Formula, Symmetry, Case, Functional, Remark, Result
SrFeCoSi2, "I-4m2, no. 119", "(100) surface plane, t_film = 5.9 Å", LDA, -, DOS within ~0.2 eV of E_F 0.862 states/eV per atom; spin polarization P close to the Fermi level -33.69 %; largest local spin magnetic moment μ_spin 1.541 Bohr magnetons
Co2Cu2Al, "I4/mmm, no. 139", -, LDA, -, magnetic moment 0.21 μB per atom
Ca3Zn2Si4, C2/m, -, r2SCAN+rVV10, -, E_form -0.52 eV atom⁻¹
HfZrS3Se, "C2/m, no. 12", -, MACE-MPA-0+D3(BJ) (machine-learned potential), without LO-TO splitting, ω_max(Γ) 321 cm-1
Y4ScSe4, I4/m, "(110) surface, 12.3 Å film", PBEsol, -, workfunction 3.12 eV
SnSi2, P2/m, "neutral Si-on-Sn antisite (next to 2 Si and 2 Sn), 24-atom cell", r²SCAN, -, average outward relaxation of the first-neighbor shell around the defect -0.143 Å; maximum host-atom displacement 0.180 Å
Co4GaSe8, "F-43m, no. 216", "(001) surface plane, t_film = 15.0 Å", r2SCAN+rVV10, -, DOS within ~0.2 eV of E_F 0.427 states/eV per atom
La6IrCoPt2, R3, "neutral Pt interstitial, 30-atom cell", r²SCAN, -, maximum host-atom displacement 0.630 Å
Nb2IrSi2, "C2/m, no. 12", "neutral hydrogen in an interstitial position, supercell size: 30 atoms", PBEsol, -, DOS within ~0.4 eV of E_F 0.471 states/eV per atom
WRh2, "I41/amd, no. 141", "(001) surface plane, t_film = 22.9 Å", r²SCAN, -, avg. NN distance r_NN 2.659 Å; slab thickness d between the centres of the outermost atoms 21.05 Å; shortest interatomic distance d_min 2.573 Å
InSeO3F, "P21/m, no. 11", "(100) surface plane, t_film = 8.4 Å", LDA, doubtful: it includes the strain energy of another functional's geometry, surface formation energy 0.50 J m⁻²
NbRhAu, "I4mm, no. 107", "(110) surface plane, t_film = 9.5 Å", r²SCAN, -, workfunction 4.83 eV
La4SbSe2S, "Imma, no. 74", "(110) surface plane, t_film = 9.1 Å", PBEsol, -, workfunction 2.80 eV
MnPt8, "I4/mmm, no. 139", "neutral platinum vacancy (next to 1 Mn and 11 Pt), Pt-rich environment, 27 atoms per supercell", r²SCAN, doubtful, defect formation enthalpy ΔH_f 1.33 eV
Nb4V3C2N5, "Imm2, no. 44", -, BEEF-vdW, -, DOS within ~0.4 eV of E_F 0.567 states/eV per atom; spin polarization P close to the Fermi level 9.40 %; largest local spin magnetic moment μ_spin 1.170 Bohr magnetons
Ga2AlN3, "C2221, no. 20", "(110) surface plane, t_film = 8.5 Å", r2SCAN+D3(BJ)-ATM+SOC, doubtful: it includes the strain energy of another functional's geometry, surface formation energy 3.86 J m⁻²
W2Si, "P-31m, no. 162", -, PBEsol, -, DOS within ~0.4 eV of E_F 0.462 states/eV per atom
InGaNAs, "R3m, no. 160", "(11-20) surface plane, t_film = 5.6 Å", PBEsol, -, surface formation energy 0.51 J m⁻²
InGa3Al2N6, "Pmm2, no. 25", "nitrogen-site carbon (site 2 of 4), site fraction 1/12", HSE06, "doubtful: the moment doesn't fit the electron count, so bands are partly filled on this k-mesh", calculated largest energy gap near the Fermi level 1.879 eV; calculated energy gap between occupied and unoccupied states 0.000 eV; net spin magnetisation per cell 0.778 Bohr magnetons; largest local spin magnetic moment μ_spin 0.218 Bohr magnetons
ScIn2AlN4, R3m, -, PBEsol, -, E_form -0.68 eV atom⁻¹
Cu2GaAlSe4, "I-42m, no. 121", "aluminum-site zinc, site fraction 1/5", PBEsol, -, substitution energy 0.68 eV
SnSi4CGe4, P1, -, r²SCAN, -, average volume per atom 19.7 Å³/atom
Ba2AuGa3Ge4, "P-4m2, no. 115", "neutral gallium vacancy (5-fold site), 30-site supercell, all Δμ = 0 relative to the elemental phases", r²SCAN, -, defect formation enthalpy ΔH_f 1.13 eV
ZrRh3Zn2, "P-3m1, no. 164", "(10-10) surface plane, t_film = 3.8 Å", PBEsol, doubtful, DOS within ~0.2 eV of E_F 0.805 states/eV per atom